Calculated properties

Q: What does DFT-r2SCAN give for tetragonal Hf$_3$VPd$_{12}$ [P4/mmm, No. 123]?
A: The calculated band gap is 0.00 eV.

Task: estimate the r²SCAN+rVV10 result for tetragonal RhPdBi$_4$ [P4/mmm, No. 123].
Answer: calculated band gap 0.00 eV

Task: estimate the DFT-HSE06 result for PuCl4 [Cmmm].
Answer: calculated band gap 2.46 eV

Task: estimate the DFT-HSE06 result for Cs3Y2USe6 [C2/m].
Answer: calculated band gap 1.22 eV

Task: estimate the DFT-HSE06 result for orthorhombic RbAg$_2$VS$_4$ [Ama2, No. 40].
Answer: calculated band gap 1.90 eV

Q: What does DFT-HSE06 give for monoclinic Ca$_5$PbS$_6$ [C2/m, No. 12]?
A: The calculated band gap is 3.34 eV.

Task: estimate the r²SCAN+rVV10 result for CsBeMnSe3 [Cmcm].
Answer: calculated band gap 0.00 eV

Q: What does DFT-HSE06 give for UY2Rb2S6 [C2/m]?
A: The calculated band gap is 2.85 eV.

Task: estimate the DFT-HSE06 result for BaCuMnS3 [Cmcm].
Answer: calculated band gap 0.00 eV

Task: estimate the DFT-HSE06 result for Na3RhF7 [Cm].
Answer: calculated band gap 2.05 eV

Q: What does DFT-HSE06 give for rhombohedral Bi$_2$Ge$_3$Te$_6$ [R3m, No. 160]?
A: The calculated band gap is 0.00 eV.
When Bi2Ge3Te6 (R-3m) is measured, the band gap is 0.24 eV (0 K).

Task: estimate the DFT-HSE06 result for monoclinic CrTeSe$_4$ [C2/m, No. 12].
Answer: calculated band gap 0.13 eV

Task: estimate the DFT-HSE06 result for monoclinic CaEu$_2$NbO$_6$ [P2$_1$/c, No. 14].
Answer: calculated band gap 0.00 eV

Task: estimate the DFT-r2SCAN result for Li2Ag3PuO6 [C2/m].
Answer: calculated band gap 1.04 eV

Task: estimate the DFT-HSE06 result for Sc6GeTe3Se2 [C2/m].
Answer: calculated band gap 0.00 eV

Task: estimate the DFT-HSE06 result for RbKNpO4 [I4mm].
Answer: calculated band gap 3.53 eV